crystal; symmetry; case; functional; remark; result
La3Pt7Rh2; C2/m; neutral vacancy on the platinum sublattice (6-fold site), 36 atoms per supercell, pure elements as reference; PBEsol; -; formation energy 2.2 eV
Au3Hf3Ir2; P-62m; neutral vacancy on the iridium sublattice, 24 atoms per supercell, pure elements as reference; optB86b-vdW; doubtful: it includes the strain energy of another functional's geometry; formation energy 2.1 eV
CuP2Zr (100); P4/nmm; 8.9-Å-thick slab; PBEsol; -; surface energy 1.6 J/m2
AlCsSe2 (001); C2/c; 11.1-Å-thick slab; LDA; -; theoretical band gap 2.4 eV
La2Pd6Al; P-3m1; -; r2SCAN; -; "lattice constant a 5.779 Å; lattice constant c 5.910 Å; density 9.164 g/cm³; mean distance to the nearest neighbour 2.592 Å; shortest distance between two atoms 2.487 Å"
Al3Ni2Ta; P4/mmm; neutral aluminum interstitial, 24 atoms per supercell, pure elements as reference; r2SCAN; doubtful: a label or description may not fit the structure that was computed; formation energy 5.6 eV
NV3Zn2 (001); P4_132; 4.9-Å-thick slab; PBEsol; -; work function 4.2 eV
C2Ge2Si3Sn; Fmm2; -; MACE-MPA-0 (machine-learned potential); doubtful: it relaxed to a cell whose proportions differ from the given one's by over 8%; volume 17 Å³/atom